Simulation summary

The (010) surface of Mo3CoB3 [Cmcm] (no spin) was studied in r2SCAN meta-GGA, where its γ_surf equals 3.37 J/m².

The (211) surface of Co2FeSi [Fm-3m] was studied in r2SCAN meta-GGA, where its γ_surf equals 2.66 J/m².

Within r2SCAN meta-GGA, a TiTaRu2(111) slab [#225] is found to have a γ_surf of 2.59 J/m².

a ScSeS(010) slab [#2] was studied in r2SCAN+rVV10, where its γ_surf equals 0.47 J/m².

Within r2SCAN meta-GGA, a K5Sc3F14(101) slab [#128] is found to have a γ_surf of 0.51 J/m².

The (021) surface of SiI2Br [C2/m] was studied in r2SCAN+rVV10, where its γ_surf equals 0.11 J/m².

The (31-1) surface of Hf2ZrO [Cc] was studied in r2SCAN meta-GGA, where its γ_surf equals 2.03 J/m².

a BiTa2O6F(112) slab [#74] was studied in r2SCAN meta-GGA (remark: perhaps lowered by a distortion), where its γ_surf equals 0.79 J/m².